First-principles data

InGa2Al2P5 (space group I-4m2) by PBEsol -> second-order elastic constant C13 61.24 GPa, second-order elastic constant C33 122.7 GPa, second-order elastic constant C44 57.60 GPa, νH 0.268, theoretical Vickers hardness (Hv, empirical model) 6.775 GPa, polycrystalline P-wave velocity 6.249 km/s
ZrTiCoSi2 (space group I-4m2) by r²SCAN -> second-order elastic constant C13 105.1 GPa, second-order elastic constant C33 259.6 GPa, second-order elastic constant C44 59.79 GPa, maximum site-projected spin moment 1.227 Bohr magnetons, νH 0.321, polycrystalline P-wave velocity 6.517 km/s
Cu2Cr3VS8 (space group R-3m) by r²SCAN -> second-order elastic constant C13 70.25 GPa, second-order elastic constant C33 145.3 GPa, second-order elastic constant C44 18.80 GPa, maximum site-projected spin moment 2.836 Bohr magnetons, νH 0.365, polycrystalline P-wave velocity 5.767 km/s
BaGd2Se3 (space group P-3m1), using the BaLa2Se3 cell parameters by r²SCAN -> second-order elastic constant C13 26.29 GPa, second-order elastic constant C33 68.54 GPa, second-order elastic constant C44 33.59 GPa, maximum site-projected spin moment 7.059 Bohr magnetons, νH 0.232, polycrystalline P-wave velocity 3.399 km/s
EuAgAl3 (space group I4mm) by HSE06 -> second-order elastic constant C13 50.29 GPa, second-order elastic constant C33 94.96 GPa, second-order elastic constant C44 43.92 GPa, maximum site-projected spin moment 6.968 Bohr magnetons, νH 0.251, polycrystalline P-wave velocity 4.634 km/s
ZnSc2O (space group R-3m), using the MgSc2O cell parameters by HSE06 -> second-order elastic constant C13 19.76 GPa, second-order elastic constant C33 83.86 GPa, second-order elastic constant C44 40.63 GPa, νH 0.181, polycrystalline P-wave velocity 5.330 km/s, transverse sound velocity vt of the polycrystalline aggregate 3.325 km/s
Nb2MnPd9 (space group P4/mmm) by PBEsol -> second-order elastic constant C13 159.9 GPa, second-order elastic constant C33 289.4 GPa, second-order elastic constant C44 116.4 GPa, maximum site-projected spin moment 4.174 Bohr magnetons, νH 0.301, polycrystalline P-wave velocity 5.447 km/s
SrPbO2 (space group P-3m1) by PBEsol -> second-order elastic constant C13 53.29 GPa, second-order elastic constant C33 209.4 GPa, second-order elastic constant C44 30.66 GPa, νH 0.366, polycrystalline P-wave velocity 4.011 km/s, transverse sound velocity vt of the polycrystalline aggregate 1.841 km/s
CdGeTeO6 (space group P312) by r²SCAN -> second-order elastic constant C13 75.84 GPa, second-order elastic constant C33 152.5 GPa, second-order elastic constant C44 43.12 GPa, νH 0.307, polycrystalline P-wave velocity 5.929 km/s, transverse sound velocity vt of the polycrystalline aggregate 3.126 km/s
MgCd3SeTe3 (space group P3m1) by PBEsol -> second-order elastic constant C13 29.69 GPa, second-order elastic constant C33 68.85 GPa, second-order elastic constant C44 10.91 GPa, νH 0.360, polycrystalline P-wave velocity 3.360 km/s, transverse sound velocity vt of the polycrystalline aggregate 1.571 km/s
AuAlGeSe4 (space group I-4) by LDA -> second-order elastic constant C13 40.05 GPa, second-order elastic constant C33 67.63 GPa, second-order elastic constant C44 24.64 GPa, νH 0.319, polycrystalline P-wave velocity 3.440 km/s, transverse sound velocity vt of the polycrystalline aggregate 1.772 km/s
CoRh4 (space group I4/m) by PBEsol -> second-order elastic constant C13 199.0 GPa, second-order elastic constant C33 410.3 GPa, second-order elastic constant C44 195.7 GPa, maximum site-projected spin moment 1.555 Bohr magnetons, νH 0.260, polycrystalline P-wave velocity 6.296 km/s
Mg2SnTe4 (space group I-42m) by optPBE-vdW -> second-order elastic constant C13 19.46 GPa, second-order elastic constant C33 31.63 GPa, second-order elastic constant C44 16.82 GPa, νH 0.289, polycrystalline P-wave velocity 2.805 km/s, transverse sound velocity vt of the polycrystalline aggregate 1.528 km/s
CrNiCo4Al2 (space group R-3m) by PBEsol -> second-order elastic constant C13 98.24 GPa, second-order elastic constant C33 423.1 GPa, second-order elastic constant C44 68.79 GPa, maximum site-projected spin moment 1.355 Bohr magnetons, νH 0.337, polycrystalline P-wave velocity 6.400 km/s
Hf3Pt2NiGe3 (space group P3m1) by PBEsol -> second-order elastic constant C13 105.2 GPa, second-order elastic constant C33 274.2 GPa, second-order elastic constant C44 66.56 GPa, νH 0.309, polycrystalline P-wave velocity 4.551 km/s, transverse sound velocity vt of the polycrystalline aggregate 2.392 km/s
CuCo3Al2 (space group P4/mmm) by PBEsol -> second-order elastic constant C13 154.7 GPa, second-order elastic constant C33 275.5 GPa, second-order elastic constant C44 154.0 GPa, maximum site-projected spin moment 0.548 Bohr magnetons, E_MCA (positive: easy axis, negative: easy plane) -0.023 meV per atom, Ku -0.326 MJ/m³
Ti2FeNi9 (space group P4/mmm) by PBEsol -> second-order elastic constant C13 172.0 GPa, second-order elastic constant C33 311.8 GPa, second-order elastic constant C44 145.2 GPa, maximum site-projected spin moment 3.018 Bohr magnetons, νH 0.286, polycrystalline P-wave velocity 6.531 km/s
MgHgS2 (space group P3m1) by LDA -> second-order elastic constant C13 50.46 GPa, second-order elastic constant C33 91.16 GPa, second-order elastic constant C44 11.76 GPa, νH 0.402, polycrystalline P-wave velocity 4.011 km/s, transverse sound velocity vt of the polycrystalline aggregate 1.625 km/s
ordered In0.5Ga0.5S (space group P3m1), using the InGaSe2 cell parameters by r2SCAN+D3(BJ) -> second-order elastic constant C13 0.07 GPa, second-order elastic constant C33 2.94 GPa, second-order elastic constant C44 5.75 GPa, νH 0.118
AuCoS2 (space group R-3m) by r²SCAN -> second-order elastic constant C13 73.24 GPa, second-order elastic constant C33 368.7 GPa, second-order elastic constant C44 25.85 GPa, νH 0.318, polycrystalline P-wave velocity 4.803 km/s, transverse sound velocity vt of the polycrystalline aggregate 2.479 km/s
NaAgC2N2 (space group R-3m) by PBEsol -> second-order elastic constant C13 20.44 GPa, second-order elastic constant C33 131.5 GPa, second-order elastic constant C44 0.78 GPa, median optical transition energy 7.116 eV, νH 0.384
TaP (space group P63/mmc) by r²SCAN -> second-order elastic constant C13 37.71 GPa, second-order elastic constant C33 430.1 GPa, second-order elastic constant C44 32.33 GPa, νH 0.381
Ni3Sn (space group I4/mmm) by r²SCAN -> second-order elastic constant C13 163.8 GPa, second-order elastic constant C33 235.2 GPa, second-order elastic constant C44 95.58 GPa, νH 0.335, polycrystalline P-wave velocity 5.341 km/s, transverse sound velocity vt of the polycrystalline aggregate 2.661 km/s
Zr4WMn5 (space group P4/mmm) by PBEsol -> second-order elastic constant C13 105.3 GPa, second-order elastic constant C33 318.4 GPa, second-order elastic constant C44 43.19 GPa, maximum site-projected spin moment 0.874 Bohr magnetons, νH 0.343, polycrystalline P-wave velocity 5.423 km/s
Sr3Sc2O6 (space group I4/mmm) by PBEsol -> second-order elastic constant C13 65.06 GPa, second-order elastic constant C33 184.4 GPa, second-order elastic constant C44 47.87 GPa, νH 0.298, polycrystalline P-wave velocity 6.307 km/s, transverse sound velocity vt of the polycrystalline aggregate 3.386 km/s
KAuC2N2 (space group R-3m) by PBEsol -> second-order elastic constant C13 17.19 GPa, second-order elastic constant C33 73.75 GPa, second-order elastic constant C44 0.97 GPa, νH 0.395
Y3Co7Ni2 (space group R-3m) by PBEsol -> second-order elastic constant C13 98.67 GPa, second-order elastic constant C33 232.6 GPa, second-order elastic constant C44 49.44 GPa, maximum site-projected spin moment 1.215 Bohr magnetons, νH 0.346, polycrystalline P-wave velocity 5.125 km/s
ordered ScTe0.5S0.5 (space group P4/mmm) by LDA -> second-order elastic constant C13 21.83 GPa, second-order elastic constant C33 231.8 GPa, second-order elastic constant C44 19.45 GPa, νH 0.300, polycrystalline P-wave velocity 5.358 km/s, transverse sound velocity vt of the polycrystalline aggregate 2.864 km/s
Nb2AuAl (space group I4/mmm) by PBEsol -> second-order elastic constant C13 131.7 GPa, second-order elastic constant C33 282.9 GPa, second-order elastic constant C44 116.0 GPa, νH 0.383
CsRbBa2P2 (space group P-4m2) by AM05 -> second-order elastic constant C13 11.59 GPa, second-order elastic constant C33 42.65 GPa, second-order elastic constant C44 3.37 GPa, νH 0.358, polycrystalline P-wave velocity 2.829 km/s, transverse sound velocity vt of the polycrystalline aggregate 1.329 km/s
Ti2InGe (space group P4/mmm) by r²SCAN -> second-order elastic constant C13 73.61 GPa, second-order elastic constant C33 200.6 GPa, second-order elastic constant C44 64.17 GPa, νH 0.347, polycrystalline P-wave velocity 4.958 km/s, transverse sound velocity vt of the polycrystalline aggregate 2.398 km/s
EuCo4P3 (space group P4/mmm) by PBEsol -> second-order elastic constant C13 90.45 GPa, second-order elastic constant C33 124.6 GPa, second-order elastic constant C44 84.37 GPa, maximum site-projected spin moment 6.663 Bohr magnetons, νH 0.242, polycrystalline P-wave velocity 5.649 km/s